Compound; Symmetry; Case; Method; Remark; Surface energy [J m-2]; experiment
gamma′-TaCo₃ (111); -; 10.4 Å thick film; PBEsol; -; 3.10; -
zinc-blende GaAs; F-43m; (110) surface, 18.3 Å film; PBE; -; 0.57; surface energy = 0.86 J/m² (zinc-blende, (110) face)
GaAlNP (112̄0); P3m1, trigonal; 6.9 Å thick film; SevenNet-l3i5 (machine-learned potential); -; 0.35; -
Fe₃Ni₂ (0001); R3̄m, rhombohedral; 8.1 Å thick film; r²SCAN; doubtful: it includes the strain energy of another functional's geometry; 2.34; -
ordered Cd₀.₂₅Zn₀.₇₅O (112̄0); P3m1, trigonal; 6.7 Å thick film; r²SCAN+D3(BJ); doubtful: it includes the strain energy of another functional's geometry; 1.06; -
beta-nickel sulphide (112̄0); -; 18.8 Å thick film; SevenNet-l3i5 (machine-learned potential); -; 0.32; -
CrMnSe2; P-3m1; (10-10) surface, 9.9 Å film; PBE; not the ground state; 0.52; -
ordered PtSn₀.₅Si₀.₅ (100); Pmn2₁, orthorhombic; 5.4 Å thick film; PBEsol; -; 1.39; -
C₃Si (112̄0); R3m, rhombohedral; 5.7 Å thick film; PBE; -; 1.06; -
ordered Ta₀.₅Nb₀.₅Ru (110); P4/mmm, tetragonal; 6.4 Å thick film; r²SCAN; -; 2.54; -
Ca2NH; P-3m1; (10-10) surface, 9.0 Å film; LDA; doubtful: it includes the strain energy of another functional's geometry; 0.90; -
reidite (zirconium(IV) silicate); -; (001) surface plane, 8.0 Å thick film; SevenNet-l3i5 (machine-learned potential); -; 0.90; -
In₃P₂Sb (100); I4̄m2, tetragonal; 8.8 Å thick film; r²SCAN+D3(BJ); doubtful: it includes the strain energy of another functional's geometry; 0.66; -
yuanjiangite (AuSn); -; (101̄0) surface plane, 11.3 Å thick film; PBE; -; 0.68; -
wolframite-type scandium orthotantalate (001); -; 5.1 Å thick film; RPBE; doubtful: it includes the strain energy of another functional's geometry; 0.98; -
ordered W₀.₄Mo₀.₆ (100); C2/m, monoclinic; 12.8 Å thick film; EAM (force field); -; 2.54; -
IrWO₅ (010); Amm2, orthorhombic; 7.8 Å thick film; PBE; doubtful: it includes the strain energy of another functional's geometry; 0.53; -
L11 NiCu (112̄0); -; 3.7 Å thick film; PBEsol; -; 2.33; -
delafossite LaCuO2; R-3m; (10-10) surface, 6.7 Å film; WC; doubtful: it includes the strain energy of another functional's geometry; 1.42; -
MgZn₂O₃ (010); Imm2, orthorhombic; 19.6 Å thick film; SevenNet-l3i5+D3(BJ) (machine-learned potential); -; 1.21; -
marcasite FeTe2; Pnnm; (001) surface, 11.5 Å film; PET-OMat-S (machine-learned potential); -; 0.77; -
Hf₂ZrCN (112̄0); R3m, rhombohedral; 8.1 Å thick film; PBEsol; -; 2.79; -
matlockite-type BaFCl (100); P4/nmm, tetragonal; 11.1 Å thick film; LDA; doubtful: it includes the strain energy of another functional's geometry; 0.56; -
NiTeSe (112̄0); P3m1, trigonal; 5.6 Å thick film; PET-OMat-S (machine-learned potential); -; 0.55; -
Ni3Sn; P63/mmc; (10-10) surface, 9.1 Å film; LDA; -; 1.69; -
ordered Hf₀.₅Zr₀.₅O₂ (010); P2₁/m, monoclinic; 3.6 Å thick film; PBE; -; 0.81; -
calcium subnitride (112̄0); R3̄m, rhombohedral; 10.7 Å thick film; PBEsol; -; 0.88; -
anduoite (ruthenium diarsenide); -; (010) surface plane, 15.4 Å thick film; r²SCAN; -; 1.44; -
D022-TiGa₃ (100); I4/mmm, tetragonal; 3.8 Å thick film; PET-OMat-S (machine-learned potential); -; 1.28; -
BiNbTe₄ (100); Pmn2₁, orthorhombic; 5.7 Å thick film; PBE; doubtful: it includes the strain energy of another functional's geometry; 0.30; -
W₃SiGe₅ (010); Fmm2, orthorhombic; 21.2 Å thick film; r²SCAN; doubtful: it includes the strain energy of another functional's geometry; 1.81; -
ordered In₀.₅Al₀.₅P₀.₅As₀.₅ (112̄0); R3m, rhombohedral; 8.2 Å thick film; RPBE+D3; doubtful: it includes the strain energy of another functional's geometry; 0.66; -